reduced-density amorphous InGaZnO4 (ρ = 5.53 g cm⁻³), Ga atom (neighbours O at 1.80, 1.81 and 1.82 Å; nearest metal Zn at 2.96 Å; 1.92 Å from the defect) at an O vacancy (charge +1; the missing O was bonded to 2 In, 1 Ga and 1 Zn; nearest metals Zn at 1.7 Å, Ga at 1.9 Å, In at 2.3 Å, In at 2.7 Å and Zn at 3.8 Å) | LAK on r2SCAN geometries (remark: not checked against measurements; a learned potential made the glass; the isotropic part lacks core polarization; this form is never the stable one in HSE06) | isotropic ⁶⁹Ga hyperfine interaction A_iso: 123 MHz | principal ⁶⁹Ga hyperfine coupling constant of smallest magnitude: 93.0 MHz | intermediate-magnitude ⁶⁹Ga A-tensor principal component: 95.0 MHz | largest-magnitude principal value of the ⁶⁹Ga hyperfine tensor: 182 MHz
amorphous Ga2O3, Ga atom (neighbours O at 1.88, 1.89, 1.95, 1.95 and 2.07 Å; nearest metal Ga at 2.84 Å; 4.44 Å from the defect) at an O vacancy holding one H (charge 0; as H on metal; the missing O was bonded to 3 Ga; nearest metals Ga at 1.9 Å, Ga at 2.0 Å, Ga at 3.0 Å, Ga at 3.0 Å and Ga at 3.0 Å) | r²SCAN (remark: not checked against measurements; a learned potential made the glass; this method's Ga and In couplings were 30 to 70% too small in two measured radicals; the isotropic part lacks core polarization; this form is never the stable one in HSE06) | isotropic ⁶⁹Ga hyperfine interaction A_iso: 99.0 MHz | principal ⁶⁹Ga hyperfine coupling constant of smallest magnitude: 97.0 MHz | intermediate-magnitude ⁶⁹Ga A-tensor principal component: 97.0 MHz | largest-magnitude principal value of the ⁶⁹Ga hyperfine tensor: 103 MHz